Compound	Space group	Functional	Remark	Energy relative to the composition-weighted average of NaAlSe2 and NaGaSe2 in their I-42d forms [meV per atom]
Na2AlGaSe4	I-4	DFT (LDA)	doubtful: it includes the strain energy of another functional's geometry	0.588